Computed values

rev-vdW-DF2 gives Pt2GeSi (P21, monoclinic) (remark: doubtful: it includes the strain energy of another functional's geometry) a formation energy from the elements of -0.39 eV atom⁻¹.
revPBE gives SnSi3O8 (R3m, rhombohedral) a formation energy from the elements of -2.08 eV atom⁻¹.
PET-OMAD-S (machine-learned potential) gives HfTaSi4 (Amm2) a formation energy from the elements of -0.53 eV atom⁻¹.
revPBE gives Ge3C (P-4m2, tetragonal) a formation energy from the elements of 0.54 eV atom⁻¹.